LaEr3S6 (P21/m), at 300 K / r2SCAN / frequency below which phonons contribute 50% of κL in 100 nm grains 57 cm-1 / frequency below which phonons contribute 90% of κL in 100 nm grains 114 cm-1
BiInTa₂O₈ (P1̄), at 300 K / r2SCAN / frequency below which phonons contribute 50% of κL in 100 nm grains 68 cm-1 / frequency below which phonons contribute 90% of κL in 100 nm grains 337 cm-1
Na₃CaMg₃AlF₁₄ (R3̄m), at 300 K / r2SCAN / frequency below which phonons contribute 50% of κL in 100 nm grains 98 cm-1 / frequency below which phonons contribute 90% of κL in 100 nm grains 407 cm-1
RbAuO₂ (Cmcm), at 300 K / r2SCAN / frequency below which phonons contribute 50% of κL in 100 nm grains 130 cm-1 / frequency below which phonons contribute 90% of κL in 100 nm grains 249 cm-1